Compound  Symmetry  Functional  Result
Y2CoPtO6  P21/c, No. 14  r2SCAN+U  electrons per atom (filled shells, O 2p) 5.0; band centre from the valence band top (filled shells, O 2p) -3.42 eV
MgHf3Mn2  P4/mmm, No. 123  r²SCAN  electrons per atom (filled shells, Hf 5d) 3.2; band centre from the Fermi level (filled shells, Hf 5d) -2.00 eV; electrons per atom (filled shells, Mn 3d) 6.0; band centre from the Fermi level (filled shells, Mn 3d) -1.27 eV
BaY2In2  P4/mbm  r²SCAN  electrons per atom (filled shells, Ba 5p) 5.9; band centre from the Fermi level (filled shells, Ba 5p) -14.57 eV; electrons per atom (filled shells, Y 4d) 2.1; band centre from the Fermi level (filled shells, Y 4d) -1.61 eV; electrons per atom (filled shells, In 5s) 1.3; band centre from the Fermi level (filled shells, In 5s) -5.55 eV
Y3AgAl3Ge2  P-62m  r²SCAN  electrons per atom (filled shells, Ge 4s) 1.3; band centre from the Fermi level (filled shells, Ge 4s) -9.11 eV; electrons per atom (filled shells, Ge 4p) 3.0; band centre from the Fermi level (filled shells, Ge 4p) -3.07 eV